Computed values

* ligand redistribution WH2(O)Cl2(g) + BH3(g) → WH3(O)Cl(g) + BH2Cl(g): r2SCAN-D4//ωB97X-D3(BJ) (remark: not checked against measurements) enthalpy of reaction at 298 K 8.4 kJ/mol
* gas-phase oxidative addition Rh(EtCp) + CH3CH2I → Rh(C2H5)(EtCp)I: r2SCAN-D4//ωB97X-D3(BJ) (remark: the same calculation in ωB97M-V missed its lab check on transition metals' reaction enthalpies) enthalpy of reaction at 298 K -304.3 kJ/mol
* ligand redistribution GaF3(g) + GeH4(g) → GaHF2(g) + GeH3F(g): CCSD(T)//ωB97X-D3(BJ) (remark: not checked against measurements) enthalpy of reaction at 298 K 4.5 kJ/mol
* the gas-phase ligand exchange YCl3 + SiH3N(CH3)2 → Y(N(CH3)2)Cl2 + SiH3Cl: PW6B95-D3(BJ)//ωB97X-D3(BJ) (remark: not checked against measurements) enthalpy of reaction at 298 K 64.1 kJ/mol
* gas-phase protolysis MoO2(acac)2 + HN(CH3)2 → MoO2(N(CH3)2)(acac) + Hacac, Hacac: acetylacetone (enol), acac: acetylacetonate: PW6B95-D3(BJ)//ωB97X-D3(BJ) (remark: the same calculation in ωB97M-V missed its lab check on transition metals' reaction enthalpies) enthalpy of reaction at 298 K 43.8 kJ/mol
* the gas-phase protolysis NiCl2 + PH3 → Ni(PH2)Cl + HCl: r2SCAN-D4//ωB97X-D3(BJ) (remark: the same calculation in ωB97M-V missed its lab check on transition metals' reaction enthalpies) enthalpy of reaction at 298 K 79.9 kJ/mol
* vapor-phase conversion of SiH2Cl2 and GeH3 into SiH2Cl and GeH3Cl by an abstraction mechanism: PW6B95-D3(BJ)//ωB97X-D3(BJ) enthalpy of reaction at 298 K 50.0 kJ/mol
* gas-phase protolysis MgCp2 + N2H4 → Mg(NH2NH)Cp + CpH: ωB97M-V//ωB97X-D3(BJ) enthalpy of reaction at 298 K 80.0 kJ/mol, Gibbs free energy of reaction at 100 °C and 1 bar 64.9 kJ/mol, Gibbs free energy of reaction at 200 °C and 1 bar 60.7 kJ/mol, Gibbs free energy of reaction at 300 °C and 1 bar 56.5 kJ/mol, Gibbs free energy of reaction at 400 °C and 1 bar 52.2 kJ/mol
* gas-phase oxidative addition Rh(MeCp) + CH4 → RhH(MeCp)(CH3): PW6B95-D3(BJ)//ωB97X-D3(BJ) (remark: the same calculation in ωB97M-V missed its lab check on transition metals' reaction enthalpies) enthalpy of reaction at 298 K -50.1 kJ/mol
* vapour-phase ligand metathesis Al(CH3)F2 + Al(CH3)3 → 2 Al(CH3)2F: ωB97M-V//ωB97X-D3(BJ) (remark: not checked against measurements) enthalpy of reaction at 298 K -13.8 kJ/mol, Gibbs free energy of reaction at 100 °C and 1 bar -20.7 kJ/mol, Gibbs free energy of reaction at 200 °C and 1 bar -22.5 kJ/mol, Gibbs free energy of reaction at 300 °C and 1 bar -24.3 kJ/mol, Gibbs free energy of reaction at 400 °C and 1 bar -26.1 kJ/mol
* gas-phase reaction MoH2Cp2 + SiH(NH2)3 → MoH3Cp + Si(NH2)3(cyclo[CHCHCHCHCH]), second reactant: a molecular model of a hydride on nitride; surface modeled: silicon nitride: PW6B95-D3(BJ)//ωB97X-D3(BJ) (remark: not checked against measurements) enthalpy of reaction at 298 K 321.5 kJ/mol
* gas-phase proton-transfer reaction Sn(OH)Cl3 + H2O → Sn(OH)2Cl2 + HCl: PW6B95-D3(BJ)//ωB97X-D3(BJ) enthalpy of reaction at 298 K 56.4 kJ/mol
* reaction of VCl4 with Si2Cl6 to form V(SiCl3)Cl3 and SiCl4 in the gas phase: PBE0-D3(BJ)//ωB97X-D3(BJ) (remark: not checked against measurements) enthalpy of reaction at 298 K 19.7 kJ/mol
* the gas-phase protolysis Nb(CH3O)5 + HI → Nb(CH3O)4I + CH3OH: r2SCAN-D4//ωB97X-D3(BJ) (remark: the same calculation in ωB97M-V missed its lab check on transition metals' reaction enthalpies) enthalpy of reaction at 298 K -27.7 kJ/mol
* formation of Ru(SiF3)F4 from RuF5 and SiF2 via gas-phase insertion: CCSD(T)//ωB97X-D3(BJ) (remark: the same calculation in ωB97M-V missed its lab check on transition metals' reaction enthalpies; a species has a lower, rearranged form) enthalpy of reaction at 298 K -431.1 kJ/mol
* gas-phase ligand exchange Rh(C2H4)2(acac) + GeH4 → RhH(C2H4)2 + GeH3OC(CH3)(CHC(CH3)(O)), acac: acetylacetonate: r2SCAN-D4//ωB97X-D3(BJ) (remark: not checked against measurements) enthalpy of reaction at 298 K 162.0 kJ/mol
* formation of Ir(SiHF2)(CO)4 from IrH(CO)4 and SiF2 via gas-phase insertion: ωB97M-V//ωB97X-D3(BJ) (remark: this method missed its lab check on transition metals' reaction enthalpies) enthalpy of reaction at 298 K -167.7 kJ/mol, Gibbs free energy of reaction at 100 °C and 1 bar -105.4 kJ/mol, Gibbs free energy of reaction at 200 °C and 1 bar -87.9 kJ/mol, Gibbs free energy of reaction at 300 °C and 1 bar -70.4 kJ/mol, Gibbs free energy of reaction at 400 °C and 1 bar -53.0 kJ/mol
* ligand redistribution SnCl4(g) + Ga(CH3)3(g) → Sn(CH3)Cl3(g) + Ga(CH3)2Cl(g): r2SCAN-D4//ωB97X-D3(BJ) (remark: not checked against measurements) enthalpy of reaction at 298 K -84.4 kJ/mol
* gas-phase ligand exchange B(CH3)3 + Si(CH3)3(N(CH3)2) → B(CH3)2(N(CH3)2) + Si(CH3)4: PW6B95-D3(BJ)//ωB97X-D3(BJ) (remark: not checked against measurements) enthalpy of reaction at 298 K -76.4 kJ/mol
* the gas-phase ligand exchange SiCl(CH2CH3)(CH3)2 + Zn(C2H5)2 → SiCl(CH2CH3)2(CH3) + Zn(C2H5)(CH3): PW6B95-D3(BJ)//ωB97X-D3(BJ) (remark: not checked against measurements) enthalpy of reaction at 298 K -10.0 kJ/mol
* gas-phase reaction of Pt(CH3)2(cod) with SiH2Cl2 giving Pt(SiHCl2)(CH3)(cod) and CH4, cod: 1,5-cyclooctadiene: PW6B95-D3(BJ)//ωB97X-D3(BJ) (remark: not checked against measurements) enthalpy of reaction at 298 K -134.0 kJ/mol
* the gas-phase protolysis Ru(CH2CHCH2)2(cod) + HI → Ru(CH2CHCH2)(cod)I + CH3CHCH2, cod: 1,5-cyclooctadiene: r2SCAN-D4//ωB97X-D3(BJ) (remark: the same calculation in ωB97M-V missed its lab check on transition metals' reaction enthalpies) enthalpy of reaction at 298 K -33.7 kJ/mol
* formation of Ta(SiCl3)(CH3)3Cl from Ta(CH3)3Cl2 and SiCl2 via gas-phase insertion: ωB97M-V//ωB97X-D3(BJ) (remark: this method missed its lab check on transition metals' reaction enthalpies) enthalpy of reaction at 298 K -77.5 kJ/mol, Gibbs free energy of reaction at 100 °C and 1 bar -9.9 kJ/mol, Gibbs free energy of reaction at 200 °C and 1 bar 8.2 kJ/mol, Gibbs free energy of reaction at 300 °C and 1 bar 26.0 kJ/mol, Gibbs free energy of reaction at 400 °C and 1 bar 43.6 kJ/mol
* gas-phase proton-transfer reaction SiF3OH + H2O → SiF2(OH)2 + HF: r2SCAN-D4//ωB97X-D3(BJ) enthalpy of reaction at 298 K 35.7 kJ/mol
* ligand redistribution ZrF4(g) + SiCl4(g) → ZrClF3(g) + SiCl3F(g): PW6B95-D3(BJ)//ωB97X-D3(BJ) (remark: not checked against measurements) enthalpy of reaction at 298 K -29.3 kJ/mol
* formation of PtH(CH3)3(CO) from Pt(CH3)2(CO) and CH4 by gas-phase oxidative addition: PBE0-D3(BJ)//ωB97X-D3(BJ) (remark: the same calculation in ωB97M-V missed its lab check on transition metals' reaction enthalpies; a species has a lower, rearranged form) enthalpy of reaction at 298 K 125.1 kJ/mol
* ligand redistribution InF3(g) + Ga(CH3)3(g) → In(CH3)F2(g) + Ga(CH3)2F(g): ωB97M-V//ωB97X-D3(BJ) (remark: not checked against measurements) enthalpy of reaction at 298 K -97.7 kJ/mol, Gibbs free energy of reaction at 100 °C and 1 bar -105.0 kJ/mol, Gibbs free energy of reaction at 200 °C and 1 bar -106.8 kJ/mol, Gibbs free energy of reaction at 300 °C and 1 bar -108.6 kJ/mol, Gibbs free energy of reaction at 400 °C and 1 bar -110.4 kJ/mol
* ligand redistribution VOCl3(g) + AlI3(g) → VOCl2I(g) + AlClI2(g): ωB97M-V//ωB97X-D3(BJ) (remark: not checked against measurements) enthalpy of reaction at 298 K -7.3 kJ/mol, Gibbs free energy of reaction at 100 °C and 1 bar -15.1 kJ/mol, Gibbs free energy of reaction at 200 °C and 1 bar -17.3 kJ/mol, Gibbs free energy of reaction at 300 °C and 1 bar -19.5 kJ/mol, Gibbs free energy of reaction at 400 °C and 1 bar -21.6 kJ/mol
* ligand redistribution ZnCl2(g) + SiH(CH3)3(g) → ZnHCl(g) + SiCl(CH3)3(g): r2SCAN-D4//ωB97X-D3(BJ) (remark: not checked against measurements) enthalpy of reaction at 298 K -7.1 kJ/mol
* formation of PtH(GeH3)(CH3)2(CO) from Pt(CH3)2(CO) and GeH4 by gas-phase oxidative addition: CCSD(T)//ωB97X-D3(BJ) (remark: the same calculation in ωB97M-V missed its lab check on transition metals' reaction enthalpies; a species has a lower, rearranged form; the bond is only partly broken in the product) enthalpy of reaction at 298 K -82.6 kJ/mol
* gas-phase proton-transfer reaction ScClF2 + HF → ScF3 + HCl: CCSD(T)//ωB97X-D3(BJ) (remark: the same calculation in ωB97M-V missed its lab check on transition metals' reaction enthalpies) enthalpy of reaction at 298 K -11.3 kJ/mol
* gas-phase proton-transfer reaction Hf(OH)I3 + H2O → Hf(OH)2I2 + HI: PBE0-D3(BJ)//ωB97X-D3(BJ) (remark: the same calculation in ωB97M-V missed its lab check on transition metals' reaction enthalpies) enthalpy of reaction at 298 K 10.4 kJ/mol